DFT results

With transition-state theory on r2SCAN+rVV10 (no better than guessing on published processes), we obtain for the initial uptake of dicarbonyl(methylcyclopentadienyl)(nitrosyl)molybdenum with no inhibitor on Mo native oxide (a-MoO3 model, OH density 4.1 nm⁻²) versus a-SiO2 (OH density 4.1 nm⁻²) (precursor pressure of 10 Pa) (remark: this method missed its lab check on sticking probabilities; first steps on ideal surfaces, not a film's selectivity; one patch of a glass that a learned potential made; the slab has a lower form; this approach missed its lab check on selectivity; uptake on oxidised Mo is rough) a log10 of the uptake rate ratio, surface-oxidized Mo versus SiO2, 150 °C of 10.9, a log10 of the uptake rate ratio, surface-oxidized Mo versus SiO2, 250 °C of 8.6 and a log10 of the uptake rate ratio, surface-oxidized Mo versus SiO2, 350 °C of 7.0.